Computed values

| compound | symmetry | case | theory | remark | result |
|---|---|---|---|---|---|
| ordered CoAgIn1.5Al1.5 | #6 | -1.5% biaxial strain in the (001) plane | DFT (PBEsol) | doubtful | density of states N(E) averaged over approximately EF ± 0.2 eV 0.325 states/eV per atom; strain energy 3.713 meV/atom |
| GdCo2Si2 | I4/mmm | +2.4% uniaxial strain along [001] | DFT (PBE) | - | density of states N(E) averaged over approximately EF ± 0.2 eV 0.552 states/eV per atom; spin polarization near the Fermi level 4.93 %; maximum local spin moment 6.797 Bohr magnetons; strain energy 3.928 meV/atom; tension-positive uniaxial stress 3.684 GPa |
| LiCuO2 | #156 | - | DFT (PBE) | - | density of states N(E) averaged over approximately EF ± 0.2 eV 1.105 states/eV per atom; mean Fermi velocity ⟨vF⟩ 1.245 10⁵ m/s |
| CoRu3 | P-6m2 | on the lattice of CoCu3 | DFT (PBE) | - | density of states N(E) averaged over approximately EF ± 0.2 eV 1.101 states/eV per atom; mean Fermi velocity ⟨vF⟩ 4.425 10⁵ m/s; spin polarization near the Fermi level -2.99 % |
| TiSnSe4 | - | nanosheet, +1% biaxial strain in its plane | DFT (PBE) | doubtful | density of states N(E) averaged over approximately EF ± 0.2 eV 0.258 states/eV per atom |
| ordered Zr0.5Ti0.5NbN2 | #12 | +1% uniaxial strain along [100] | DFT (PBE) | - | density of states N(E) averaged over approximately EF ± 0.2 eV 0.357 states/eV per atom; strain energy 1.098 meV/atom; tension-positive uniaxial stress 3.208 GPa |
| NbAl2 | #139 | on the lattice of MoAl2 | DFT (PBE) | - | density of states N(E) averaged over approximately EF ± 0.2 eV 1.095 states/eV per atom; mean Fermi velocity ⟨vF⟩ 3.186 10⁵ m/s |
| CoPtNi6 | #225 | - | DFT (LDA) | - | density of states N(E) averaged over approximately EF ± 0.2 eV 1.551 states/eV per atom; spin polarization near the Fermi level -75.08 %; maximum local spin moment 1.818 Bohr magnetons |
| Cu2ReMoO6 | #148 | - | PBEsol+U | - | density of states N(E) averaged over approximately EF ± 0.2 eV 0.537 states/eV per atom |
| MoTe2 | - | nanosheet, +1.5% uniaxial strain in its plane, at right angles to a shortest lattice vector, other dimensions held | DFT (LDA) | doubtful | density of states N(E) averaged over approximately EF ± 0.2 eV 0.219 states/eV per atom |
| antiperovskite MgCCo3 | Pm-3m | - | DFT (PBE) | - | density of states N(E) averaged over approximately EF ± 0.2 eV 0.637 states/eV per atom; spin polarization near the Fermi level -48.34 %; maximum local spin moment 0.367 Bohr magnetons |
| ZrMg3 | #221 | on the lattice of ZrCd3 | DFT (LDA) | - | density of states N(E) averaged over approximately EF ± 0.2 eV 0.892 states/eV per atom; mean Fermi velocity ⟨vF⟩ 3.460 10⁵ m/s |
| VSi3C4 | P3m1 | on the lattice of NbSi3C4 | DFT (PBEsol) | - | density of states N(E) averaged over approximately EF ± 0.2 eV 0.273 states/eV per atom; spin polarization near the Fermi level -23.28 %; maximum local spin moment 0.539 Bohr magnetons |
| VFe2Co | #123 | - | DFT (PBE) | doubtful | density of states N(E) averaged over approximately EF ± 0.2 eV 0.995 states/eV per atom; mean Fermi velocity ⟨vF⟩ 2.249 10⁵ m/s; spin polarization near the Fermi level -61.35 %; maximum local spin moment 1.850 Bohr magnetons |
| CoPt2NiAl4 | #107 | - | DFT (PBEsol) | - | density of states N(E) averaged over approximately EF ± 0.2 eV 0.425 states/eV per atom; spin polarization near the Fermi level 9.72 %; maximum local spin moment 0.542 Bohr magnetons |
| GaAlNBi | #25 | - | DFT (PBE) | - | density of states N(E) averaged over approximately EF ± 0.2 eV 0.402 states/eV per atom |